Simulation summary

Crystal  Symmetry  Case  Theory  Result
tetragonal MgLu₃Y₂  P4/mmm  at the lattice parameters of MgLa₃Y₂  SevenNet-l3i5 (machine-learned potential)  lowest ω_opt(Γ) (< 0 if imaginary) 29.45 cm-1
ScRuCo2C  P4/mmm  +2% biaxial strain in the (001) plane, other dimensions held  r²SCAN  lowest ω_opt(Γ) (< 0 if imaginary) 153.3 cm-1
tetragonal Mg₄Cu₃Ga  P4/mmm  -  GGA-PBEsol  lowest ω_opt(Γ) (< 0 if imaginary) 83.44 cm-1; phonon-induced electrical resistivity parallel to the basal plane at room temperature 7.491 uOhm cm; c-axis ρe-ph at room temperature 8.525 uOhm cm; λ 0.418; electron mean free path (EMFP) at room temperature 12.41 nm
orthorhombic S  Cmcm  at 2 GPa  rVV10  lowest ω_opt(Γ) (< 0 if imaginary) 79.52 cm-1
tetragonal CdMgTe₂  P4/mmm  -  WC  lowest ω_opt(Γ) (< 0 if imaginary) 28.52 cm-1
trigonal Sr₂CN₂F₂  P3̄m1  -  r²SCAN  lowest ω_opt(Γ) (< 0 if imaginary) 69.40 cm-1; lattice thermal conductivity perpendicular to the c axis at room temperature 6.556 W/m-K
orthorhombic AcBr₂I  Cmcm  +3% [010] uniaxial strain, lateral dimensions fixed  r²SCAN  lowest ω_opt(Γ) (< 0 if imaginary) 39.21 cm-1; relative permittivity εr (electronic contribution, averaged over directions) 4.157; polarization-averaged long-wavelength refractive index 2.039
LuHAt2  P63/mmc  at 1 GPa  rVV10  lowest ω_opt(Γ) (< 0 if imaginary) 14.58 cm-1
tetragonal Ta₃W₂Ti  P4/mmm  -  EAM (force field)  lowest ω_opt(Γ) (< 0 if imaginary) 79.98 cm-1
cubic TiNiCuAl  F4̄3m  -  MACE-MPA-0 (machine-learned potential)  lowest ω_opt(Γ) (< 0 if imaginary) 119.3 cm-1
tetragonal B₂PSb  P4̄m2  at the lattice parameters of B₂PAs  HSE  lowest ω_opt(Γ) (< 0 if imaginary) 208.5 cm-1
Ca3As2P  P-62m  +0.75% uniaxial strain along [0001]  GGA-PBEsol  lowest ω_opt(Γ) (< 0 if imaginary) 93.13 cm-1